DFT results

crystal, symmetry, method, states at Fermi level with spin-orbit coupling [per eV per atom]
Mn2Co2Ir2GaAl, "P-4m2, #115", r2SCAN, 0.31
LaYbSe3, "Cmcm, #63", r2SCAN+rVV10, 0.41